1. Pb4S2SeTe (C2/m, No. 12), (100) surface, 14.1 Å thick film: GGA-PBEsol γ_surf 0.47 J/m²